With r²SCAN, we obtain for the Ti 2p core level of Mn2TiGa in P4/mmm (reference: titanium, in space group 194) a chemical shift of the core level of -0.33 eV and a final-state contribution to the core-level shift of 0.41 eV.